First-principles data

compound  case  theory  remark  result
a-Al2O3 slab with 7.2 surface OH per nm²  reaction O-H* + MoCl5 → O-MoCl4* + HCl at a full inhibitor layer of iodoethane (bound by EtI + H* → C2H5* + HI; 4.5 per nm²), less one molecule per cell,, in-plane cell area 1.11 nm²  HSE06-D3(BJ)//r2SCAN+rVV10  not checked against measurements; one patch of a glass that a learned potential made; the slab has a lower form  energy of the transition state with respect to the separated reactants -0.19 eV; E_a from the adsorbed state 0.65 eV; shift of the transition-state energy by the inhibitor, inhibited less uninhibited surface, each at its best site 1.26 eV; E(adsorbed products) − E(separated reactants) -1.24 eV; energy of the separated products relative to the separated reactants -0.99 eV
amorphous HfO2 with 6.7 OH per nm²  reaction HfCl4 → HfCl3* + Cl* at a full inhibitor layer of ethanol (bound by EtOH + OH* → C2H5O* + H2O; 5.9 per nm²), less one molecule per cell,, 1.19 nm² cell  ωB97M-V//r2SCAN+rVV10  not checked against measurements; one patch of a glass that a learned potential made; the top may be a constrained point on the way into the layer  energy of the transition state with respect to the separated reactants -1.40 eV; shift of the transition-state energy by the inhibitor, inhibited less uninhibited surface, each at its best site 1.15 eV
bare Ru(0001)  reaction [C5H7O2]* + Ru(dmbd)(CO)3 → [C5H7O2]Ru(dmbd)(CO)2* + CO (Ru(dmbd)(CO)3 = tricarbonyl(2,3-dimethylbutadiene)ruthenium) at a full inhibitor layer of acetylacetone (enol) (bound by Hacac → C5H7O2* + ½ H2; 2.5 per nm²), less one molecule per cell,, 1.57 nm² cell  rev-vdW-DF2//r2SCAN+rVV10  not checked against measurements; from a constrained structure, not a true saddle; the products lie above the transition state; the top may be a constrained point on the way into the layer  energy of the transition state with respect to the separated reactants -0.18 eV
amorphous Si3N4 with 4.3 NH2 and 4.3 NH per nm²  reaction [C5HF6O2]* + Ru(EtCp)2 → EtCp* + [C5HF6O2]Ru(EtCp) (Ru(EtCp)2 = bis(ethylcyclopentadienyl)ruthenium) at a full inhibitor layer of hexafluoroacetylacetone (enol) (bound by Hhfac + NH2* → C5HO2F6* + NH3; 1.7 per nm²), 1.16 nm² cell  r2SCAN+rVV10  not checked against measurements; from a constrained structure, not a true saddle; its edge-sharing tetrahedra may be unusually reactive; one patch of a glass that a learned potential made; the slab has a lower form  energy of the transition state with respect to the separated reactants 4.49 eV; E_a from the adsorbed state 5.21 eV